DFT results

rock-salt lanthanum nitride in Fm-3m / r2SCAN meta-GGA / GH 71.75 GPa / aggregate Young's modulus Y (VRH) 182.1 GPa / elastic modulus C11 222.0 GPa / elastic modulus C12 85.90 GPa / elastic modulus C44 74.34 GPa
Sc3Ga2Al2N7 in R3m / PET-OMAD-S (machine-learned potential) / GH 144.5 GPa / aggregate Young's modulus Y (VRH) 355.3 GPa / elastic modulus C11 435.3 GPa / elastic modulus C12 121.5 GPa / elastic modulus C13 93.73 GPa / elastic modulus C33 479.9 GPa
Li2SrCrO4 in I-42m / LC-ωPBE / GH 44.66 GPa / aggregate Young's modulus Y (VRH) 115.1 GPa / elastic modulus C11 186.7 GPa / elastic modulus C12 60.22 GPa / elastic modulus C13 56.30 GPa / elastic modulus C33 119.2 GPa
AlSe2 in P-1, on the lattice of AlS2 / rev-vdW-DF2 / GH 18.05 GPa / aggregate Young's modulus Y (VRH) 48.38 GPa / Voigt-Reuss-Hill Poisson ratio ν_VRH 0.340
LuCuHgAs2 in P3m1 / PET-MAD-S 1.6 (machine-learned potential) / GH 28.44 GPa / aggregate Young's modulus Y (VRH) 74.57 GPa / elastic modulus C11 114.8 GPa / elastic modulus C12 41.57 GPa / elastic modulus C13 45.57 GPa / elastic modulus C33 98.11 GPa
Co6AgCu in C2/m / SevenNet-0 (machine-learned potential) / GH 47.02 GPa / aggregate Young's modulus Y (VRH) 129.8 GPa / Voigt-Reuss-Hill Poisson ratio ν_VRH 0.380 / speed of sound (longitudinal, polycrystalline) 5.151 km s⁻¹ / speed of sound (shear waves, polycrystal) 2.265 km s⁻¹ / Debye temperature from elastic wave velocities 333.6 K
HfNbGaC in Pm / PET-MAD-S 1.6 (machine-learned potential) / GH 99.90 GPa / aggregate Young's modulus Y (VRH) 244.4 GPa / Voigt-Reuss-Hill Poisson ratio ν_VRH 0.224 / speed of sound (longitudinal, polycrystalline) 5.394 km s⁻¹ / speed of sound (shear waves, polycrystal) 3.219 km s⁻¹ / Debye temperature from elastic wave velocities 428.2 K
Li3SbSSe3 in R3m / r2SCAN meta-GGA / GH 5.22 GPa / aggregate Young's modulus Y (VRH) 13.04 GPa / elastic modulus C11 14.84 GPa / elastic modulus C12 4.19 GPa / elastic modulus C13 6.49 GPa
HgCl2 in R-3m / optB88-vdW / GH 9.37 GPa / aggregate Young's modulus Y (VRH) 24.94 GPa / elastic modulus C11 49.57 GPa / elastic modulus C12 24.44 GPa / elastic modulus C13 15.07 GPa
BeCu2SiTeSe3 in Pm / PET-OMat-S (machine-learned potential) / GH 19.70 GPa / aggregate Young's modulus Y (VRH) 52.88 GPa / maximum phonon frequency at Γ (simulation cell) 567.3 cm^-1 / energy difference ΔE with respect to the P1 arrangement having 67% dissimilar-atom pairs 101.1 meV/atom / Voigt-Reuss-Hill Poisson ratio ν_VRH 0.342 / speed of sound (longitudinal, polycrystalline) 4.037 km s⁻¹
Sr3Ca3As4N2 in P-62m / PET-OMAD-S+D3(BJ) (machine-learned potential) / GH 20.18 GPa / aggregate Young's modulus Y (VRH) 53.89 GPa / elastic modulus C11 97.35 GPa / elastic modulus C12 43.13 GPa / elastic modulus C13 28.35 GPa / elastic modulus C33 97.33 GPa
Hg3Zn3Se5Te in P3m1 / GGA-PBEsol / GH 17.91 GPa / aggregate Young's modulus Y (VRH) 48.35 GPa / elastic modulus C11 75.12 GPa / elastic modulus C12 43.07 GPa / elastic modulus C13 36.97 GPa / elastic modulus C33 100.1 GPa
MgAl2P2 in P6_3/mmc, on the lattice of MgIn2P2 / PET-OMAD-S (machine-learned potential) / GH 25.60 GPa / aggregate Young's modulus Y (VRH) 62.83 GPa / elastic modulus C11 87.04 GPa / elastic modulus C12 25.48 GPa / elastic modulus C13 7.68 GPa / elastic modulus C33 90.31 GPa
Li3Mg in Fm-3m / PET-OMat-S (machine-learned potential) / GH 6.68 GPa / aggregate Young's modulus Y (VRH) 17.87 GPa / elastic modulus C11 21.48 GPa / elastic modulus C12 16.79 GPa / elastic modulus C44 13.01 GPa / Voigt-Reuss-Hill Poisson ratio ν_VRH 0.338
BaSrCd2 in R3m, on the lattice of BaSrZn2 / MACE-MPA-0 (machine-learned potential) / GH 7.28 GPa / aggregate Young's modulus Y (VRH) 19.97 GPa / elastic modulus C11 48.28 GPa / elastic modulus C12 35.61 GPa / elastic modulus C13 19.18 GPa / elastic modulus C33 22.87 GPa
PbCuSbTe3 in P21/m / MACE-MPA-0 (machine-learned potential) / GH 10.88 GPa / aggregate Young's modulus Y (VRH) 26.98 GPa / Voigt-Reuss-Hill Poisson ratio ν_VRH 0.241 / speed of sound (longitudinal, polycrystalline) 2.187 km s⁻¹ / speed of sound (shear waves, polycrystal) 1.278 km s⁻¹ / Debye temperature from elastic wave velocities 132.6 K
Y3InN in Pm-3m, on the lattice of Y3TiN / SevenNet-l3i5 (machine-learned potential) / GH 40.85 GPa / aggregate Young's modulus Y (VRH) 104.4 GPa / elastic modulus C11 137.8 GPa / elastic modulus C12 48.55 GPa / elastic modulus C44 38.52 GPa / Voigt-Reuss-Hill Poisson ratio ν_VRH 0.278
CoPt3Ni12 in P4/mmm / PET-OMat-S (machine-learned potential) / GH 89.59 GPa / aggregate Young's modulus Y (VRH) 234.4 GPa / elastic modulus C11 280.2 GPa / elastic modulus C12 164.4 GPa / elastic modulus C13 166.1 GPa / elastic modulus C33 280.9 GPa
La2NiCdO6 in R3, R3 order with 43% unlike pairs / PET-MAD-S 1.6+D3(BJ) (machine-learned potential) / GH 40.55 GPa / aggregate Young's modulus Y (VRH) 111.0 GPa / maximum phonon frequency at Γ (simulation cell) 702.0 cm^-1 / energy difference ΔE with respect to the R-3 arrangement having 57% dissimilar-atom pairs 96.35 meV/atom / Voigt-Reuss-Hill Poisson ratio ν_VRH 0.369 / speed of sound (longitudinal, polycrystalline) 5.256 km s⁻¹
Nb4ZnSnC2 in P-6m2 / PET-OMat-S (machine-learned potential) / GH 82.73 GPa / aggregate Young's modulus Y (VRH) 209.2 GPa / elastic modulus C11 259.4 GPa / elastic modulus C12 88.70 GPa / elastic modulus C13 102.8 GPa / elastic modulus C33 227.5 GPa
Hf2TiIrO8 in C2/m / MACE-MPA-0 (machine-learned potential) / GH 84.72 GPa / aggregate Young's modulus Y (VRH) 224.8 GPa / Voigt-Reuss-Hill Poisson ratio ν_VRH 0.327 / speed of sound (longitudinal, polycrystalline) 6.258 km s⁻¹ / speed of sound (shear waves, polycrystal) 3.174 km s⁻¹ / Debye temperature from elastic wave velocities 463.5 K
Ta3Mn8Cd in P3m1 / MACE-MPA-0 (machine-learned potential) / GH 65.80 GPa / aggregate Young's modulus Y (VRH) 177.6 GPa / elastic modulus C11 288.9 GPa / elastic modulus C12 157.4 GPa / elastic modulus C13 143.6 GPa / elastic modulus C33 299.2 GPa
CsBaP in P4/nmm / MACE-MPA-0 (machine-learned potential) / GH 10.29 GPa / aggregate Young's modulus Y (VRH) 25.55 GPa / elastic modulus C11 28.63 GPa / elastic modulus C12 5.20 GPa / elastic modulus C13 10.72 GPa / elastic modulus C33 42.09 GPa
C4H12Br4FeAs in F-43m / SevenNet-l3i5+D3(BJ) (machine-learned potential) / GH 4.78 GPa / aggregate Young's modulus Y (VRH) 12.62 GPa / elastic modulus C11 16.59 GPa / elastic modulus C12 9.22 GPa / elastic modulus C44 5.69 GPa / Voigt-Reuss-Hill Poisson ratio ν_VRH 0.320
Ir3Ni3Ge2Si2 in Cm / PET-OMat-S (machine-learned potential) / GH 39.43 GPa / aggregate Young's modulus Y (VRH) 110.6 GPa / Voigt-Reuss-Hill Poisson ratio ν_VRH 0.402 / speed of sound (longitudinal, polycrystalline) 4.662 km s⁻¹ / speed of sound (shear waves, polycrystal) 1.887 km s⁻¹ / Debye temperature from elastic wave velocities 262.0 K
VTaSiC3 in P3m1 / PET-MAD-S 1.6 (machine-learned potential) / GH 101.5 GPa / aggregate Young's modulus Y (VRH) 261.8 GPa / elastic modulus C11 362.6 GPa / elastic modulus C12 104.9 GPa / elastic modulus C13 138.7 GPa / elastic modulus C33 387.0 GPa
ordered InAs0.2Sb0.8 in R3m / PET-MAD-S 1.6 (machine-learned potential) / GH 21.78 GPa / aggregate Young's modulus Y (VRH) 56.38 GPa / elastic modulus C11 79.00 GPa / elastic modulus C12 30.31 GPa / elastic modulus C13 26.79 GPa / elastic modulus C33 85.15 GPa
Ti6InGaN2 in P4/mmm / PET-OMAD-S (machine-learned potential) / GH 49.77 GPa / aggregate Young's modulus Y (VRH) 134.6 GPa / elastic modulus C11 216.5 GPa / elastic modulus C12 116.6 GPa / elastic modulus C13 116.9 GPa / elastic modulus C33 229.8 GPa
SrPdSi2 in Cmcm / SevenNet-0 (machine-learned potential) / GH 17.56 GPa / aggregate Young's modulus Y (VRH) 48.76 GPa / Voigt-Reuss-Hill Poisson ratio ν_VRH 0.388 / speed of sound (longitudinal, polycrystalline) 4.374 km s⁻¹ / speed of sound (shear waves, polycrystal) 1.869 km s⁻¹ / Debye temperature from elastic wave velocities 229.2 K
ZnSc3AsTe4 in P1 / PET-OMAD-S (machine-learned potential) / GH 5.82 GPa / aggregate Young's modulus Y (VRH) 16.17 GPa / Voigt-Reuss-Hill Poisson ratio ν_VRH 0.389 / speed of sound (longitudinal, polycrystalline) 2.660 km s⁻¹ / speed of sound (shear waves, polycrystal) 1.134 km s⁻¹ / Debye temperature from elastic wave velocities 120.2 K
Co3Ni5 in Pmm2 / SevenNet-0 (machine-learned potential) / GH 71.06 GPa / aggregate Young's modulus Y (VRH) 188.3 GPa / Voigt-Reuss-Hill Poisson ratio ν_VRH 0.325 / speed of sound (longitudinal, polycrystalline) 5.532 km s⁻¹ / speed of sound (shear waves, polycrystal) 2.818 km s⁻¹ / Debye temperature from elastic wave velocities 423.9 K
Pb2Cd2SnSe5 in P-1, P-1 order with 60% unlike pairs / MACE-MPA-0 (machine-learned potential) / GH 19.28 GPa / aggregate Young's modulus Y (VRH) 50.31 GPa / maximum phonon frequency at Γ (simulation cell) 144.4 cm^-1 / total energy with respect to the C2/m-ordered phase -3.971 meV/atom / Voigt-Reuss-Hill Poisson ratio ν_VRH 0.305 / speed of sound (longitudinal, polycrystalline) 3.111 km s⁻¹